Calculated properties

bare Mo(110) surface, reaction MoOF4 → MoOF4* (between the inhibitors) at a full inhibitor layer of butanethiol (bound by BuSH → C4H9S* + ½ H2; 5.9 per nm²), less one molecule per cell,, in-plane cell area 1.54 nm², pressure of the gas 10 Pa by transition-state theory on optB88-vdW//r2SCAN+rVV10 (remark: not checked against measurements; from a constrained structure, not a true saddle; other bonds change too; the adsorbed precursor is ionized, so this holds only at about one per cell; the inhibitors move aside, over an unknown barrier; the top may be a constrained point on the way into the layer; with estimated vibrations) → log₁₀ of the net reaction rate per surface site (s⁻¹) at 250 °C, side reactions ignored 4.2, log₁₀ of the net reaction rate per surface site (s⁻¹) at 400 °C, side reactions ignored 4.2, log₁₀ of the net reaction rate per surface site (s⁻¹) at 550 °C, side reactions ignored 4.0
SiHMe3 adsorbed on bare amorphous InGaZnO4, intact molecule, surface coverage 0.86 nm^-2 by rev-vdW-DF2//r2SCAN+rVV10 (remark: not checked against measurements; one small patch, and a learned potential made the glass; at best metastable, as a reacted form is lower in r2SCAN+rVV10) → adsorption energy (negative if bound) -0.95 eV
bimolecular gas-phase exchange MoO<sub>2</sub>F<sub>2</sub> + Si<sub>2</sub>H<sub>6</sub> → MoH(O)<sub>2</sub>F + SiH<sub>3</sub>SiH<sub>2</sub>F by ωB97M-V//ωB97X-D3(BJ) (remark: not checked against measurements) → enthalpy of reaction at 298 K 4.1 kJ/mol, ΔG<sub>r</sub> at 1 bar and 100 °C -4.6 kJ/mol, ΔG<sub>r</sub> at 1 bar and 200 °C -6.6 kJ/mol, ΔG<sub>r</sub> at 1 bar and 300 °C -8.6 kJ/mol, ΔG<sub>r</sub> at 1 bar and 400 °C -10.6 kJ/mol
isolated neutral Cd–Ta atom pair, spin-polarized (unrestricted), lowest state found by scalar-relativistic r2SCAN → S² expectation value at an internuclear distance of 0.4 Å 1.78, S² expectation value at an internuclear distance of 0.45 Å 3.76, S² expectation value at an internuclear distance of 0.5 Å 3.76, S² expectation value at an internuclear distance of 0.6 Å 8.76, S² expectation value at an internuclear distance of 0.7 Å 3.77, S² expectation value at an internuclear distance of 0.8 Å 3.77
Cu at the Σ5 [001] symmetric tilt grain boundary with (210) boundary plane in fcc Ir, solute in place of Ir, solute density per area 6.05 nm⁻² by PBEsol + Landauer transport (remark: the same calculation in r2SCAN missed its lab check on pure metals' clean boundaries; may not be converged) → solute-induced increase in specific grain boundary resistance 0.509 fΩ m², RA product 0.957 fΩ m², average reflection probability R 66.4 %, areal Landauer conductance 0.6939 ×10¹⁵ S/m²
OH/NH-covered β-Si<sub>3</sub>N<sub>4</sub>(0001), with 6.0 OH nm⁻² and 6.0 NH nm⁻², reaction O-H* + Ru(EtCp)(dmpd) → O-Ru(dmpd)* + EtCpH (Ru(EtCp)(dmpd) = (2,4-dimethylpentadienyl)(ethylcyclopentadienyl)ruthenium), in-plane cell area 1.50 nm², pressure of the gas 10 Pa by transition-state theory on optB88-vdW//r2SCAN+rVV10 (remark: r2SCAN+rVV10 missed its lab check on sticking probabilities; the slab has a lower form; with estimated vibrations) → log₁₀ of the net reaction rate per surface site (s⁻¹) at 150 °C, side reactions ignored -14.5, log₁₀ of the net reaction rate per surface site (s⁻¹) at 250 °C, side reactions ignored -11.9, log₁₀ of the net reaction rate per surface site (s⁻¹) at 350 °C, side reactions ignored -10.0, log₁₀ of the net reaction rate per surface site (s⁻¹) at 450 °C, side reactions ignored -8.6
zincblende GaAs in F-43m, no. 216, defect pair of a substitutional oxygen impurity at the arsenic site and a gallium vacancy, charge -1, spin 1/2, about Cs symmetry, nucleus: As with 4 Ga at 2.45 to 2.47 Å, 4.16 Å from the atom with the most spin, mean of 2 alike, the higher in isotropic coupling's size of 2 such by HSE06 (remark: the isotropic part lacks core polarization; in a test radical the isotropic part was over 25% off the all-electron value) → smallest-magnitude principal value of the ⁷⁵As hyperfine tensor -0.18 MHz, intermediate-magnitude principal value of the ⁷⁵As hyperfine tensor -0.48 MHz, largest-magnitude principal value of the ⁷⁵As hyperfine tensor 29.5 MHz
amorphous indium gallium zinc oxide with an atomic ratio of In:Ga:Zn = 2:1:1, O atom (neighbours Ga at 2.00 Å (which has 5 O), In at 2.06 Å (4 O), In at 2.27 Å (5 O), In at 2.31 Å (3 O); 2.82 Å from the defect) at an O vacancy holding one H (charge -1; as H on metal; the missing O was bonded to 4 In; nearest metals In at 1.9 Å, In at 2.4 Å, In at 2.7 Å, In at 2.9 Å and In at 3.5 Å) by r²SCAN (remark: such values missed their lab check; a learned potential made the glass; it may ionize in a larger cell; metals trap two of the electrons, and in HSE06 such forms are almost never as stable as charge +1) → C_Q(¹⁷O) -3.49 MHz, asymmetry parameter of the nuclear quadrupole interaction 0.71
the reaction CCO* → C2* + O* on Rh(211) by rev-vdW-DF2 → d<sub>TS</sub>(C-O), breaking bond 2.06 Å, absolute value of the transition-state imaginary frequency, frozen slab 360 1/cm, net adsorbate charge at the transition state from Bader analysis -1.16 e, ZPE correction to E<sub>a</sub>,fwd -0.04 eV
amorphous indium gallium zinc oxide with an atomic ratio of In:Ga:Zn = 2:2:1, H atom (of a hydroxyl; nearest O at 0.988 and 1.82 Å; its O has In at 2.17 Å (which has 6 O), In at 2.26 Å (5 O), In at 2.46 Å (6 O)) at interstitial H (charge -1; as a hydroxyl; nearest metals Zn at 2.5 Å, In at 2.6 Å, In at 2.6 Å, Zn at 2.9 Å and Ga at 3.0 Å) by r²SCAN (remark: such values missed their lab check, which had only other elements; a learned potential made the glass; metals trap two of the electrons, and in HSE06 such forms are almost never as stable as charge +1; includes a lasting rearrangement of the glass) → C_Q (e²qQ/h) of ²H 0.229 MHz, asymmetry parameter of the nuclear quadrupole interaction 0.05
diamond cubic Si in Fd-3m, no. 227, defect pair of an iron interstitial and a hydrogen interstitial, charge +2, spin 3/2, about Cs symmetry, nucleus: Si with 1 H at 1.59 Å, 3 Si at 2.34 to 2.41 Å and 1 Fe at 2.47 Å, 2.47 Å from the atom with the most spin by DD-PBE0 on HSE06 geometries (remark: rough, as it's sensitive to the k-mesh; the isotropic part lacks core polarization) → isotropic hyperfine constant a(²⁹Si) -5.74 MHz, silicon-29 dipolar hyperfine coupling constant (A∥ − A<sub>iso</sub>)/2 -3.77 MHz
B at the Ir(111)/TiN(111) coincidence interface with N-terminated TiN, 1 solute per 1.02 nm², 16:13 surface unit cell match, twist angle 13.9°, TiN strain 0.8% and 0.8% by RPBE (remark: the same calculation in r2SCAN missed its lab check; an idealized interface, with no sites tried inside the TiN) → Rice-Wang change in work of separation per solute atom, solute on the TiN fracture surface (negative if embrittling) -0.76 eV